crystal, symmetry, case, functional, result
trigonal WMoSe3Te, P3m1, 2/2 superlattice, PBE+D3(BJ), theoretical density 8.561 g/cm^3; average nearest-neighbor distance 2.566 Å; lattice parameter a 3.332 Å; unit-cell edge length c 25.99 Å; average distance d_avg from W to the 6 nearest atoms 2.585 Å; average distance d_avg from Mo to the 6 nearest atoms 2.577 Å
orthorhombic AgAl, Pmma, 3/3 superlattice, r²SCAN, theoretical density 6.800 g/cm^3; average nearest-neighbor distance 2.715 Å; lattice parameter a 9.385 Å; b lattice parameter 8.306 Å; unit-cell edge length c 5.070 Å; average distance d_avg from Ag to the 12 nearest atoms 2.877 Å
CoCuIn, P3m1, -, GGA-PBE, theoretical density 8.481 g/cm^3; average nearest-neighbor distance 2.588 Å; lattice parameter a 2.921 Å; unit-cell edge length c 6.287 Å; average distance d_avg from In to the 12 nearest atoms 2.850 Å
trigonal MoNbSSeTe2, P3m1, 1/1 superlattice, rev-vdW-DF2, theoretical density 6.778 g/cm^3; average nearest-neighbor distance 2.602 Å; lattice parameter a 3.453 Å; unit-cell edge length c 13.17 Å; average distance d_avg from Mo to the 6 nearest atoms 2.597 Å; average distance d_avg from Nb to the 6 nearest atoms 2.689 Å
trigonal PtPdCs4C4, P-3m1, 1/1 superlattice, r²SCAN, theoretical density 4.967 g/cm^3; average nearest-neighbor distance 2.237 Å; lattice parameter a 5.693 Å; unit-cell edge length c 10.50 Å; average distance d_avg from Pd to the 2 nearest atoms 2.003 Å; average distance d_avg from Pt to the 2 nearest atoms 1.980 Å
orthorhombic InBAl2Sb2AsP, Pmm2, 1/1 superlattice, GGA-PBEsol, theoretical density 4.641 g/cm^3; average nearest-neighbor distance 2.344 Å; lattice parameter a 4.013 Å; b lattice parameter 8.156 Å; unit-cell edge length c 5.783 Å; average distance d_avg from P to the 4 nearest atoms 2.457 Å
orthorhombic In4P2SbAs, Pmm2, 1/1 superlattice, GGA-PBEsol, theoretical density 5.274 g/cm^3; average nearest-neighbor distance 2.608 Å; lattice parameter a 4.301 Å; b lattice parameter 8.626 Å; unit-cell edge length c 6.092 Å; average distance d_avg from As to the 4 nearest atoms 2.627 Å
monoclinic PtPdGeSi, Pm, 1/1 superlattice, GGA-PBE, theoretical density 10.44 g/cm^3; average nearest-neighbor distance 2.486 Å; lattice parameter a 5.790 Å; b lattice parameter 3.608 Å; unit-cell edge length c 6.125 Å; lattice angle β of the conventional cell 90.13 degrees
trigonal Zn2CdMgTe4, P3m1, 2/2 superlattice, GGA-PBEsol, theoretical density 5.272 g/cm^3; average nearest-neighbor distance 2.671 Å; lattice parameter a 4.403 Å; unit-cell edge length c 29.19 Å; average distance d_avg from Cd to the 4 nearest atoms 2.769 Å; average distance d_avg from Mg to the 4 nearest atoms 2.757 Å
TaNbSi2C4, P3m1, 2 + 2 superlattice, GGA-PBEsol, theoretical density 6.441 g/cm^3; average nearest-neighbor distance 1.956 Å; lattice parameter a 3.204 Å; unit-cell edge length c 21.93 Å; average distance d_avg from Ta to the 4 nearest atoms 2.072 Å; average distance d_avg from Nb to the 4 nearest atoms 2.071 Å
hexagonal FeMnNi2, P-6m2, 4/4 superlattice, GGA-PBEsol, theoretical density 9.042 g/cm^3; average nearest-neighbor distance 2.444 Å; lattice parameter a 2.451 Å; unit-cell edge length c 32.21 Å; average distance d_avg from Fe to the 12 nearest atoms 2.466 Å; average distance d_avg from Mn to the 12 nearest atoms 2.446 Å
tetragonal VHfO4, P-42_1m, 2/2 superlattice, r²SCAN, theoretical density 7.341 g/cm^3; average nearest-neighbor distance 1.947 Å; lattice parameter a 4.665 Å; unit-cell edge length c 6.098 Å; average distance d_avg from V to the 6 nearest atoms 1.941 Å; average distance d_avg from Hf to the 6 nearest atoms 2.066 Å